compound & space group & case & theory & remark & result \\
\hline
CuAl2 & P4/mmm, tetragonal & at 9 GPa & PBE & - & density of states within about 0.2 eV of the Fermi level 0.264 states/eV per atom \\
GaLaLi2 & Fm-3m, cubic & - & RPBE+D3 & doubtful & density of states within about 0.2 eV of the Fermi level 0.298 states/eV per atom \\
TiHfN2 & P-6m2, hexagonal & -1% biaxial strain in the (10-10) plane & PBE & - & density of states within about 0.2 eV of the Fermi level 0.601 states/eV per atom; spin polarisation near the Fermi level 15.11 %; largest spin moment on one atom 0.450 μB \\
ZrHfN2 & P4/mmm, tetragonal & - & rev-vdW-DF2 & - & density of states within about 0.2 eV of the Fermi level 0.297 states/eV per atom; mean Fermi velocity 10.55 10⁵ m/s \\
CuAu2Pd2Co & Pm, monoclinic & +1% biaxial strain in the (001) plane & PBE & doubtful & density of states within about 0.2 eV of the Fermi level 0.867 states/eV per atom \\
PtMoP2F2 & P3m1, trigonal & at 1.5 GPa & PBE & doubtful & density of states within about 0.2 eV of the Fermi level 0.395 states/eV per atom \\
SnZrTe4 & P-3m1, trigonal & +1% biaxial strain in the (0001) plane & vdW-DF-cx & - & density of states within about 0.2 eV of the Fermi level 0.322 states/eV per atom \\
Ta2GeTe & Imm2, orthorhombic & +3% biaxial strain in the (010) plane & PBEsol & - & density of states within about 0.2 eV of the Fermi level 0.246 states/eV per atom; mean Fermi velocity 3.940 10⁵ m/s; energy relative to the unstrained cell 22.88 meV/atom; mean in-plane stress, positive in tension 6.394 GPa \\
PtTaSe4 & P2/m, monoclinic & at 3 GPa & r²SCAN+rVV10 & - & density of states within about 0.2 eV of the Fermi level 0.536 states/eV per atom \\
TaSF2 & P4/mmm, tetragonal & +1% biaxial strain in the (001) plane & PBEsol & - & density of states within about 0.2 eV of the Fermi level 0.464 states/eV per atom; mean Fermi velocity 5.026 10⁵ m/s; energy relative to the unstrained cell 3.099 meV/atom; mean in-plane stress, positive in tension 2.740 GPa \\
TiS (titanium(II) sulfide) & P63/mmc, hexagonal & +1.5% uniaxial strain along [11-20] & PBEsol & - & density of states within about 0.2 eV of the Fermi level 0.556 states/eV per atom; energy relative to the unstrained cell 1.319 meV/atom; uniaxial stress, positive in tension 2.433 GPa \\
Pb3Ge5 & P3m1 & - & PBE & - & density of states within about 0.2 eV of the Fermi level 0.358 states/eV per atom \\
Sn2S2SeTe & P3m1, trigonal & - & optB88-vdW & - & density of states within about 0.2 eV of the Fermi level 0.287 states/eV per atom \\
CaF2-type Ga2Pt & - & on the lattice of PtAl2 & PW91 & - & density of states within about 0.2 eV of the Fermi level 0.399 states/eV per atom; mean Fermi velocity 10.23 10⁵ m/s \\
Ga2AuFe & P4/mmm, tetragonal & - & SCAN & - & density of states within about 0.2 eV of the Fermi level 0.372 states/eV per atom; mean Fermi velocity 4.763 10⁵ m/s \\
SnRuSr2O6 & I4/m, tetragonal & +1.6% biaxial strain in the (001) plane, other dimensions held & PBEsol & - & density of states within about 0.2 eV of the Fermi level 0.462 states/eV per atom; spin polarisation near the Fermi level -99.34 %; largest spin moment on one atom 1.387 μB; energy relative to the unstrained cell 6.183 meV/atom; mean in-plane stress, positive in tension 5.198 GPa \\
MoW2GeSi5 & Fmm2, orthorhombic & - & LDA & doubtful & density of states within about 0.2 eV of the Fermi level 0.095 states/eV per atom \\
antifluorite Be2Si & - & +0.5% biaxial strain in the (001) plane & r²SCAN & - & density of states within about 0.2 eV of the Fermi level 0.121 states/eV per atom; energy relative to the unstrained cell 0.226 meV/atom; mean in-plane stress, positive in tension 0.668 GPa \\
WTaSi4 & Cmmm, orthorhombic & -2.25% uniaxial strain along [001] & LDA & - & density of states within about 0.2 eV of the Fermi level 0.241 states/eV per atom \\
GaInSe2Te & R3m, rhombohedral & - & r²SCAN+rVV10 & - & density of states within about 0.2 eV of the Fermi level 0.201 states/eV per atom \\
GaMo2C MAX phase & - & +1.2% biaxial strain in the (0001) plane & r²SCAN & - & density of states within about 0.2 eV of the Fermi level 0.542 states/eV per atom \\
Ti2Zr3N5 & R-3m & - & optB86b-vdW & - & density of states within about 0.2 eV of the Fermi level 0.386 states/eV per atom \\
NbMnP2 & P-3m1, trigonal & - & PBEsol & - & density of states within about 0.2 eV of the Fermi level 0.575 states/eV per atom; mean Fermi velocity 3.130 10⁵ m/s; spin polarisation near the Fermi level -12.03 %; largest spin moment on one atom 2.115 μB \\
W3Mo2 & C2/m, monoclinic & - & r²SCAN & - & density of states within about 0.2 eV of the Fermi level 0.446 states/eV per atom \\
NbRuO4 & Cmmm, orthorhombic & on the lattice of VNbO4 & r²SCAN & - & density of states within about 0.2 eV of the Fermi level 0.363 states/eV per atom; spin polarisation near the Fermi level -62.20 %; largest spin moment on one atom 0.997 μB \\
TaTiGe2Si2 & C2, monoclinic & - & PBE & - & density of states within about 0.2 eV of the Fermi level 0.285 states/eV per atom \\
TiNbN2 & C2/m & - & rSCAN & - & density of states within about 0.2 eV of the Fermi level 0.406 states/eV per atom \\
MoWGeSi3 & P4mm, tetragonal & -1% biaxial strain in the (001) plane & LDA & - & density of states within about 0.2 eV of the Fermi level 0.129 states/eV per atom; energy relative to the unstrained cell 4.392 meV/atom; mean in-plane stress, positive in tension -5.151 GPa \\
Zr2Hf3CN4 & Immm, orthorhombic & +3.6% biaxial strain in the (001) plane, other dimensions held & vdW-DF-C09 & - & density of states within about 0.2 eV of the Fermi level 0.300 states/eV per atom \\
PdPt2TiSi4 & Pm, monoclinic & -4.5% biaxial strain in the (001) plane & LDA & - & density of states within about 0.2 eV of the Fermi level 0.578 states/eV per atom; energy relative to the unstrained cell 52.58 meV/atom; mean in-plane stress, positive in tension -13.31 GPa \\
NiRuGe2 & P21, monoclinic & +3% biaxial strain in the (010) plane, other dimensions held & AM05 & doubtful & density of states within about 0.2 eV of the Fermi level 0.243 states/eV per atom \\
Hf3Ta3C2N & P3, trigonal & - & PBEsol & - & density of states within about 0.2 eV of the Fermi level 0.629 states/eV per atom \\